Simulation summary

[ωB97X-D3(BJ)] gaseous WOCl4(PMe3)⁻, doublet, anion of: tetrachlorooxo(trimethylphosphine)tungsten: Hirshfeld spin on O = -0.04, minimum stockholder (Hirshfeld) spin population at an individual Cl atom = 0.01, highest Cl Hirshfeld spin population = 0.07, Hirshfeld spin population on the PMe3 ligand = 0.04